Formula, Case, Functional, Remark, Result
gaseous Si(CH2tBu)(OMe)3, name: trimethoxy(neopentyl)silane, binary-encounter-Bethe (BEB) theory on Hartree-Fock orbitals with an ωB97M-V threshold, this method missed its lab check, peak total electron-impact ionization cross section 27.9 Å²
gaseous AlCl2(OH2), name: aquadichloroaluminium, binary-encounter-Bethe (BEB) theory on Hartree-Fock orbitals with an ωB97M-V threshold, this method missed its lab check, peak total electron-impact ionization cross section 11.5 Å²
gaseous GeF4(OH2), name: aquatetrafluorogermanium, binary-encounter-Bethe (BEB) theory on G0W0 levels//ωB97X-D3(BJ), this method missed its lab check, peak total electron-impact ionization cross section 9.53 Å²
gaseous MoOCl(OMe), name: chloro(methoxo)oxomolybdenum, binary-encounter-Bethe (BEB) theory on G0W0 levels//ωB97X-D3(BJ), not checked against measurements, peak total electron-impact ionization cross section 14.6 Å²; electron energy at the peak of the ionization cross section 80 eV
gaseous Te(vinyl), name: vinyltellurium, binary-encounter-Bethe (BEB) theory on G0W0 levels//ωB97X-D3(BJ), this method missed its lab check, peak total electron-impact ionization cross section 11.0 Å²
gaseous MoH2F4, name: tetrafluorodihydridomolybdenum, binary-encounter-Bethe (BEB) theory on G0W0 levels//ωB97X-D3(BJ), not checked against measurements, peak total electron-impact ionization cross section 9.87 Å²; electron energy at the peak of the ionization cross section 108 eV
gaseous InCl(PH3), name: chloro(phosphine)indium, binary-encounter-Bethe (BEB) theory on Hartree-Fock orbitals with an ωB97M-V threshold, this method missed its lab check, peak total electron-impact ionization cross section 12.5 Å²
gaseous In(OH2), name: aquaindium, binary-encounter-Bethe (BEB) theory on Hartree-Fock orbitals with an ωB97M-V threshold, this method missed its lab check, peak total electron-impact ionization cross section 8.08 Å²
gaseous InH2(NHtBu), name: (tert-butylamido)dihydridoindium, binary-encounter-Bethe (BEB) theory on Hartree-Fock orbitals with an ωB97M-V threshold, this method missed its lab check, peak total electron-impact ionization cross section 17.8 Å²
gaseous AlCl2(NEtMe), name: dichloro(ethylmethylamido)aluminium, binary-encounter-Bethe (BEB) theory on Hartree-Fock orbitals with an ωB97M-V threshold, this method missed its lab check, peak total electron-impact ionization cross section 18.6 Å²
gaseous SnCl3(OH), name: trichloro(hydroxo)tin, binary-encounter-Bethe (BEB) theory on Hartree-Fock orbitals with an ωB97M-V threshold, this method missed its lab check, peak total electron-impact ionization cross section 13.2 Å²
gaseous Ge(OH)4, name: tetrahydroxygermane, binary-encounter-Bethe (BEB) theory on G0W0 levels//ωB97X-D3(BJ), this method missed its lab check, peak total electron-impact ionization cross section 10.6 Å²
gaseous WF2Cl4, name: tetrachlorodifluorotungsten, binary-encounter-Bethe (BEB) theory on G0W0 levels//ωB97X-D3(BJ), not checked against measurements, peak total electron-impact ionization cross section 19.7 Å²; electron energy at the peak of the ionization cross section 78 eV